Computed values

At the PBEsol on HSE06 geometries level, a substitutional Mn impurity at the Y site in cubic Y2O3 (charge +1, spin 3/2, on the Y site with 6 O at a mean 2.28 Å, about S6 symmetry, nucleus: Mn with 6 O at 1.99 to 2.00 Å, part of the defect and with the most spin) shows a ∫(ρ↑ − ρ↓) dV over the atom's Voronoi cell of 2.872 electrons.

At the LDA + Landauer transport level, cobalt at a Σ5 (001) twist grain boundary in face-centered cubic iridium (substituted for Ir, areal solute concentration 2.71 atoms/nm²) (remark: the same calculation in r2SCAN missed its lab check on pure metals' clean boundaries; the functionals differ widely on the added resistance; what a magnetic solute adds depends strongly on the functional; the functionals differ on the solute's moment; may not be converged) shows a solute-induced increase in specific grain boundary resistance of 0.034 fΩ m², a resistance-area product of 0.632 fΩ m², an average reflection probability R of 56.4 % and a Landauer G/A of 0.8928 ×10¹⁵ S/m².

According to r2SCAN+rVV10 with HSE06 band edges, Sc on Mo's site in 2H-MoSe2 (P63/mmc) (remark: such peaks were too low in GaN; this method missed its lab check on levels) has a vertical emission energy for radiative electron capture by the 0 state of 1.03 eV.

At the HSE06 on r2SCAN geometries level, an O atom (bonded to 4 Zn; 3.72 Å from the defect) at an O vacancy (charge 0; the missing O was bonded to 1 Ga and 3 Zn; nearest metals Zn at 1.4 Å, Ga at 1.7 Å, Zn at 1.9 Å, Zn at 2.4 Å and Zn at 3.4 Å) in amorphous gallium-zinc oxide (1:2 Ga:Zn) (remark: such values missed their lab check; a learned potential made the glass) shows a ¹⁷O quadrupolar coupling constant C_Q of 2.23 MHz.

At the rev-vdW-DF2 level, the CHC adsorbate on the silicon-terminated (10-12) face of NbSi₂ already covered by 11.7 additional silicon atoms per square nanometer (A = 1.53 nm²) (remark: the surface itself rearranges; the layer has a lower arrangement that the search missed) shows a shortest C–Si bond length between adsorbate and surface of 1.93 Å, a r(C–C) within the adsorbate of 1.55 Å and a r(C–H) within the adsorbate of 1.11 Å.

At the r2SCAN+rVV10//rev-vdW-DF2 level, MoF₆ adsorbate on tetragonal MoSi₂(112) (Si termination) precovered with N(CH₃)₂ at 3.2 nm⁻² (A = 1.24 nm²) (remark: the same calculation in rev-vdW-DF2 missed its lab check on clean surfaces) shows an E_ads (negative if bound) of -3.21 eV.

According to RPBE on r2SCAN geometries, a Bi substitutional (Bi_{Cu}) in Cu (Fm-3m, no. 225) (remark: not checked against measurements) has a Bi defect formation energy (reference: elemental bulk Bi) of 1.72 eV.

At the harmonic transition-state theory on RPBE//rev-vdW-DF2 level, the reaction Ti(CH3)Cl3* + H* → Ti(CH3)Cl2* + HCl* on Al-terminated γ-TiAl(110) precovered with 8.8 H per nm² (A = 1.37 nm²) (remark: only an estimate, as no saddle converged; may be too fast, as any rise to the separated fragments isn't counted) shows a lg(kf/s⁻¹) at 200 °C, site-normalised, unit coverages of -6.1, a lg(kf/s⁻¹) at 300 °C, site-normalised, unit coverages of -2.4 and a lg(kf/s⁻¹) at 400 °C, site-normalised, unit coverages of 0.2.

At the harmonic transition-state theory on r2SCAN+rVV10//rev-vdW-DF2 level, the reaction Rh(EtCp)(cod)* → Rh(EtCp)* + cod* on Rh(111) precovered with 1.3 (EtCp) per nm² (1.57 nm² cell, cod: 1,5-cyclooctadiene) (remark: the same calculation in rev-vdW-DF2 missed its lab check on clean surfaces' barriers; any barrier to entering the layer is left out; DFT didn't follow the whole path; the slab's lower magnetic state isn't used; may be too fast, as any rise to the separated fragments isn't counted) shows a log₁₀ of the reaction probability per gas-surface collision at 300 °C, without blocking by the layer of -3.5.

At the PW6B95-D3(BJ)//ωB97X-D3(BJ) level, the vapor-phase ligand metathesis of MoI₄ with BCl₃ giving MoClI₃ and BCl₂I (remark: not checked against measurements) shows a heat of reaction ΔH at 298 K of 39.4 kJ mol⁻¹.

At the HSE06 level, substitutional La on the Hf site neighboring substitutional N on the O site (La_{Hf}–N_{O}) in monoclinic HfO₂ (charge -1, spin 1/2, on the O site with 4 Hf at a mean 2.20 Å, about C1 symmetry, nucleus: Hf with 6 O at 2.04 to 2.32 Å and 1 N at 2.17 Å, 2.17 Å from the atom with the most spin) (remark: this charge is never the stable one; the isotropic part lacks core polarization) shows a ¹⁷⁷Hf principal hyperfine coupling constant (smallest in magnitude) of -17.9 MHz, a ¹⁷⁷Hf principal hyperfine coupling constant (middle by magnitude) of -19.5 MHz and a ¹⁷⁷Hf A-tensor eigenvalue of largest magnitude of -21.4 MHz.

According to PBEsol, antisite disorder in FeSi2 (P4/mmm) (long-range order parameter 0.74, where 1 is ordered and 0 random, begun with parallel moments) (remark: not fully relaxed) has an average local moment magnitude of 0.06 Bohr magnetons and a maximum absolute atomic magnetic moment of 1.85 Bohr magnetons.

According to r2SCAN, a Ga atom (bonded to 4 O; 3.39 Å from the defect) at an O vacancy with one H 3.7 Å away (charge -1; as H on metal; the missing O was bonded to 2 In and 1 Ga; the metals nearest to the vacant site are In at 2.0 Å, In at 2.0 Å, In at 3.4 Å, In at 3.4 Å and In at 3.5 Å) in amorphous indium-gallium oxide (3:1 In:Ga) (remark: such values missed their lab check; a learned potential made the glass; metals trap two of the electrons, and in HSE06 such forms are almost never as stable as charge +1; the sign means little, as η is near 1) has a C_Q (e²qQ/h) of ⁷¹Ga of -9.6 MHz and an EFG asymmetry parameter η of 0.96.

At the RPBE//rev-vdW-DF2 level, the dissociation of adsorbed TiF₃ into adsorbed TiF₂ and F on the Si/Ti-terminated Ti₅Si₃(0001) surface (remark: this method puts whole depositions too far uphill; the program warned about an electronic state) shows a reaction energy relative to isolated adsorbed species, without coadsorbate interactions of -0.26 eV.

At the G0W0@ωB97X-D3(BJ)//ωB97X-D3(BJ) level, gaseous SiF(OMe)3 (name: fluorotrimethoxysilane) shows a binding energy of occupied level 7, counted from the highest, with levels of like energy grouped of 16.0 eV, a binding energy of occupied level 8, counted from the highest, with levels of like energy grouped of 16.1 eV, a binding energy of occupied level 9, counted from the highest, with levels of like energy grouped of 17.1 eV, a binding energy of occupied level 10, counted from the highest, with levels of like energy grouped of 17.2 eV and a binding energy of occupied level 11, counted from the highest, with levels of like energy grouped of 18.7 eV.

At the r2SCAN level, an In atom (bonded to 6 O; 3.53 Å from the defect) at interstitial H (charge -1; as a hydroxyl; nearest metals Zn at 2.5 Å, In at 2.6 Å, In at 2.8 Å, In at 2.9 Å and In at 3.3 Å) in amorphous multicomponent oxide with In, Ga and Zn cations in a mole ratio of 10:1:1 (remark: not checked against measurements; a learned potential made the glass; it may ionize in a larger cell; metals trap two of the electrons, and in HSE06 such forms are almost never as stable as charge +1; without the cell's charged background, about 0.2 eV higher per unit of positive charge; with the core hole its sign may differ) shows an In 1s binding energy shift without final-state effects, relative to the In average in the defect-free film of -0.17 eV and an In 1s binding energy shift in the initial-state approximation, relative to the same atom without the defect of -0.05 eV.